Computed values

| Formula | Space group | Case | Method | Remark | Result |
|---|---|---|---|---|---|
| monoclinic Zn₂Rb₂OSeS | No. 8 | - | HSE06 | - | highest zone-centre vibration of the computed cell 650.2 cm⁻¹; energy of mixing from Rb2Zn2OS2 and Rb2Zn2OSe2 in the C2/m structure 4.199 meV/atom |
| Ca2NBr | R3m | - | GW (G0W0 from r2SCAN) | - | calculated band gap 3.7 eV |
| Cs2HgSe | Fm-3m | - | vdW-DF2 | - | volume 43 Å³ per atom |
| hexagonal Al₃In₂NiY₃ | No. 189 | - | optB86b-vdW | - | density of states within about 0.2 eV of the Fermi level 0.361 states/eV per atom |
| tetragonal Mo₅W₃ | No. 123 | in the W₃Cr₅ lattice | PBEsol+DMFT | - | largest lasting moment of a d shell in the paramagnet 0.081 μB; largest instantaneous moment of a d shell 1.701 μB; mass enhancement of the quasiparticles 1.049 |
| tetragonal GaAsS₄ | No. 82 | 1.5 GPa | AM05 | - | volume 23 Å³ per atom |
| ScKS2 | R-3m | - | LDA | - | formation energy -2.1 eV per atom |
| cubic In₄Pt₄CdMg₃ | No. 215 | - | PET-OMAD-S (machine-learned potential) | - | volume 21 Å³ per atom |
| monoclinic Zn₂CdBeS₄ | No. 8 | - | PBEsol | - | transverse speed of sound in a polycrystal 2.792 km/s; elastic Debye temperature 348.0 K |
| orthorhombic Ni₃Na₂Se₄ | No. 69 | - | PBE0 | - | calculated band gap 1.8 eV |
| monoclinic VMg₃O₄ | No. 13 | (100) biaxial strain, ε∥ = -3.6%, ε⊥ = 0 | r2SCAN+rVV10 | - | magnetic moment 0.0 μB per atom |
| monoclinic Ge₃SnC₄ | No. 6 | - | PBEsol | - | lowest optical phonon at the zone centre (negative if imaginary) 64.39 cm⁻¹ |
| rhombohedral Sn₂GeSi₇ | No. 160 | - | MACE-MPA-0 (machine-learned potential) | without LO-TO splitting | highest zone-center phonon 413 cm⁻¹ |
| orthorhombic GeSi₅ | No. 44 | 6 GPa | PBEsol | without LO-TO splitting | highest zone-center phonon 533 cm⁻¹ |
| TiAu2Sn | P4/mmm | - | PET-OMAD-S (machine-learned potential) | - | volume 18 Å³ per atom |
| rhombohedral CdMgLi₂N₂ | No. 160 | in the Li₂MgZnN₂ lattice | r2SCANh | - | calculated smallest direct gap 2.096 eV |